Calculated properties

A (110) film of AlMoTi2 (about 14 Å thick) was studied in PBEsol, where its density of states within about 0.2 eV of the Fermi level equals 0.959 states/eV per atom. A (110) film of Cu3RuY4 (about 7 Å thick) was studied in PBEsol, where its density of states within about 0.2 eV of the Fermi level equals 0.814 states/eV per atom. Within PBEsol, the (001) La5P4As surface (Immm) (10.6 Å film) is found to have a density of states within about 0.2 eV of the Fermi level of 0.364 states/eV per atom. Within r2SCAN, the (100) Zn8Hf surface (I4/mmm) (8.3 Å film) is found to have a density of states within about 0.2 eV of the Fermi level of 0.363 states/eV per atom. Within LDA, the (10-11) surface of Co2AgSn4 (R-3m) (7.1 Å film) is found to have a density of states within about 0.2 eV of the Fermi level of 0.713 states/eV per atom. the (100) Sn2Fe4U surface (P4_2/mnm) (7.1 Å film) was studied in PBEsol, where its density of states within about 0.2 eV of the Fermi level equals 1.043 states/eV per atom, its spin polarisation near the Fermi level equals -22.05 % and its largest spin moment on one atom equals 2.487 μB. Within PBEsol, the (101) AlIn4Ti5 surface (P4/mmm) (11.6 Å film) is found to have a density of states within about 0.2 eV of the Fermi level of 0.921 states/eV per atom. the (110) CuPt4 surface (I4/m) (12.9 Å film) was studied in v2-sregTM, where its density of states within about 0.2 eV of the Fermi level equals 1.309 states/eV per atom.